According to SevenNet-l3i5 (machine-learned potential), Cr3NiAs4 [No. 164] has a volume per atom of 16 A^3/atom. At the r²SCAN+D3(BJ) level, 1T-SnS2 shows a calculated direct gap E_g,dir of 2.171 eV. In experiments on it, the smallest direct gap is 2.88 eV (CdI2 type, single crystal, forbidden direct transitions, optical absorption). According to LDA, RuCoNi2Si8 [P2/m] (-3% biaxial strain in the (001) plane) has an a-axis length of 6.438 Å, a lattice parameter b of 3.659 Å, a c of 6.793 Å, a D_calc of 5.509 g/cm^3, an average distance from each atom to its closest neighbor of 2.275 Å and a minimum distance from Si to its nearest neighbors of 2.258 Å. At the SCAN level, Ti3TaSi8 [No. 21] shows a density of electronic states g(E) within roughly 0.4 eV on either side of the Fermi level of 0.260 states/eV per atom. At the HSE06@PBE level, ordered CdS0.5Se0.5 [No. 160] (+1% (0001) biaxial strain) shows a calculated direct gap E_g,dir of 1.526 eV. At the PBEsol level, NiCu9 [No. 187] (uniaxial [11-20] strain of -1%) shows an average strain perpendicular to the loading direction of 0.292 %. At the PBE level, PtNi4 [No. 166] (-1% (0001) biaxial strain) shows a total magnetic moment per atom of 0.6 Bohr magnetons per atom. At the PBEsol level, Be2ZnH6 [No. 21] shows a formation energy per atom of 0.0 eV atom⁻¹. According to PBEsol, ordered Ga0.5In0.5P0.5Sb0.5 [No. 160] (+1.6% uniaxial deformation along [0001], cell otherwise fixed) (remark: without LO-TO splitting) has a highest-frequency Γ mode without LO–TO splitting of 320 1/cm. At the rev-vdW-DF2 level, InGa4AlN6 [No. 156] shows an electron effective mass m* of 0.16 m₀. According to GW (G0W0@PBE), NaCl-type CsH has a calculated direct gap E_g,dir of 4.171 eV. In the lab, it shows a band gap of 4.4 eV (at zero pressure). At the rev-vdW-DF2 level, TaWSe2Te2 [P3m1] (+1% biaxial strain in the (0001) plane) shows a density of electronic states g(E) within roughly 0.2 eV on either side of the Fermi level of 0.518 states/eV per atom, a strain energy of 2.259 meV/atom and a mean biaxial stress (tension positive) of 1.620 GPa.